First-principles data

hexagonal SnHf4C2As [P-6m2] was studied in DFT-r2SCAN, where its formation energy equals -1.00 eV atom⁻¹.

Within rVV10, rhombohedral Pt2HfS6 [R-3] is found to have a V/N of 20.8 Å³ per atom.

Within BLYP, tetragonal CuRu [P4mm] is found to have a DOS near EF (about ±0.2 eV) of 1.086 states/eV per atom.

Within DFT (LDA), TiNbAu [P-3m1] is found to have a computed bandgap energy of 0.00 eV.